r2SCAN+rVV10 predicts that Ba6AuAs2P (P21/c, No. 14) has a minimum barium–phosphorus bond distance d_min of 3.10 Å, a minimum barium–gold bond distance d_min of 3.13 Å and a minimum barium–arsenic bond distance d_min of 3.27 Å.

r2SCAN+rVV10 gives KSr2NpBr8 (P2/m) a minimum neptunium–bromine bond distance d_min of 2.88 Å, a minimum strontium–bromine bond distance d_min of 2.98 Å and a minimum potassium–bromine bond distance d_min of 3.12 Å.

r2SCAN gives LaCu4As3 (P4/mmm, No. 123) a minimum copper–arsenic bond distance d_min of 2.43 Å and a minimum lanthanum–arsenic bond distance d_min of 3.22 Å.

r2SCAN predicts that Fe4CoSiB2 (I4/mcm, No. 140) has a nearest-neighbour B–B distance of 1.89 Å, a minimum iron–boron bond distance d_min of 2.14 Å, a minimum cobalt–boron bond distance d_min of 2.20 Å and a minimum iron–silicon bond distance d_min of 2.35 Å.

r2SCAN predicts that CaCu5-type SrCu5 (P6/mmm) has a nearest-neighbour Cu–Cu distance of 2.49 Å and a minimum strontium–copper bond distance d_min of 3.02 Å.

r2SCAN predicts that Ba2ZnO2F2 (I4/mmm, No. 139) has a minimum zinc–oxygen bond distance d_min of 2.02 Å, a minimum zinc–fluorine bond distance d_min of 2.49 Å and a minimum barium–oxygen bond distance d_min of 2.70 Å.

r2SCAN+U gives Sr2MnAlO6 (Fm-3m, No. 225) a minimum aluminum–oxygen bond distance d_min of 1.90 Å, a minimum manganese–oxygen bond distance d_min of 1.90 Å and a minimum strontium–oxygen bond distance d_min of 2.69 Å.

r2SCAN predicts that La4CoRh (C2/m, No. 12) has a minimum lanthanum–cobalt bond distance d_min of 2.77 Å and a minimum lanthanum–rhodium bond distance d_min of 2.86 Å.

r2SCAN predicts that Ca3Ag2Zn (Cmmm, No. 65) has a minimum calcium–zinc bond distance d_min of 3.17 Å and a minimum calcium–silver bond distance d_min of 3.18 Å.

r2SCAN+rVV10 gives Au2ReCl8 (P-1, No. 2) a minimum rhenium–chlorine bond distance d_min of 2.28 Å and a minimum gold–chlorine bond distance d_min of 2.33 Å.

r2SCAN predicts that Ba2La3Si7 (P-62m, No. 189) has a nearest-neighbour Si–Si distance of 2.44 Å, a minimum lanthanum–silicon bond distance d_min of 3.14 Å and a minimum barium–silicon bond distance d_min of 3.49 Å.

r2SCAN gives PdInSn (Fmmm, No. 69) a nearest-neighbour Pd–Pd distance of 2.83 Å, a minimum palladium–tin bond distance d_min of 2.84 Å and a minimum palladium–indium bond distance d_min of 2.87 Å.

r2SCAN predicts that hP16-tungsten triboride has a nearest-neighbour B–B distance of 1.71 Å and a minimum tungsten–boron bond distance d_min of 2.33 Å.

r2SCAN gives neptunium trifluoride (NpF3) (P63/mmc, No. 194) a minimum neptunium–fluorine bond distance d_min of 2.38 Å.

r2SCAN+rVV10 predicts that C15H13NO7S (P-1) has a minimum carbon–hydrogen bond distance d_min of 1.08 Å, a minimum carbon–oxygen bond distance d_min of 1.22 Å, a minimum oxygen–nitrogen bond distance d_min of 1.22 Å, a nearest-neighbour C–C distance of 1.38 Å and a minimum oxygen–sulfur bond distance d_min of 1.43 Å.

r2SCAN gives RbCr3S3 (P63/m, No. 176) a minimum chromium–sulfur bond distance d_min of 2.41 Å and a minimum rubidium–sulfur bond distance d_min of 3.50 Å.

r2SCAN+rVV10 predicts that C11H9Cl2N3O5 (P-1, No. 2) has a minimum carbon–chlorine bond distance d_min of 1.72 Å.

r2SCAN gives HfMoGa2 (Pnma, No. 62) a nearest-neighbour Ga–Ga distance of 2.55 Å, a minimum molybdenum–gallium bond distance d_min of 2.63 Å and a minimum hafnium–gallium bond distance d_min of 2.74 Å.

r2SCAN gives Sc4PtCu3 (R-3m, No. 166) a minimum scandium–copper bond distance d_min of 2.77 Å and a minimum scandium–platinum bond distance d_min of 2.81 Å.

r2SCAN predicts that AgZn4 (Immm, No. 71) has a nearest-neighbour Zn–Zn distance of 2.66 Å and a minimum silver–zinc bond distance d_min of 2.75 Å.

r2SCAN gives Sr5In4 (C2/m, No. 12) a nearest-neighbour In–In distance of 2.90 Å and a minimum strontium–indium bond distance d_min of 3.48 Å.

r2SCAN gives Cu2ZnAsS4 (I-42m, No. 121) a minimum copper–sulfur bond distance d_min of 2.28 Å, a minimum zinc–sulfur bond distance d_min of 2.34 Å and a minimum arsenic–sulfur bond distance d_min of 2.39 Å.

r2SCAN predicts that Y6Au2Se (P21/c, No. 14) has a minimum yttrium–selenium bond distance d_min of 2.80 Å and a minimum yttrium–gold bond distance d_min of 2.94 Å.

r2SCAN+U gives SrLa3Mn4O12 (Im-3m, No. 229) a minimum manganese–oxygen bond distance d_min of 1.94 Å, a minimum lanthanum–oxygen bond distance d_min of 2.71 Å and a minimum strontium–oxygen bond distance d_min of 2.79 Å.